Calculated properties

With rev-vdW-DF2, we obtain for the band of the Si-H stretch of SiH bonded to Cl and two Si (one mode per cell) at the reacting site before the step Cl* + H* → HCl(g) (with both atoms from the first of two neighbouring top atoms that aren't dimerised (SiH-Cl and GeH-H); each site atom also has an outer H) on otherwise H-passivated Si(001)-(2×1) surface (simulation cell of 2.4 nm²) a harmonic wavenumber of 2086 cm-1. Calculations on C_Si-C_Si in quartz (SiO2) (P3_221) (charge +1, C1 symmetry, local vibrational mode: the highest of 5, mainly a stretch of O-C) with PBEsol at r²SCAN's lattice (remark: its lab check passed, but had no case like this) yield a harmonic wavenumber of 1723 cm-1.